DFT results

Q: What does r²SCAN give for an O atom (bonded to 1 In and 2 Ga; 2.74 Å from the defect) at interstitial H (charge -1; as H on metal; nearest metals Ga at 1.6 Å, Ga at 2.3 Å, In at 2.5 Å, Ga at 3.0 Å and Ga at 3.2 Å) in non-crystalline InGaZnO4 formed by cooling at 270 kelvin per picosecond (remark: such values missed their lab check; a learned potential made the glass; usually not the lowest form at this charge)?
A: The ¹⁷O QCC (C_Q) is 4.08 MHz and the quadrupolar asymmetry parameter η_Q is 0.32.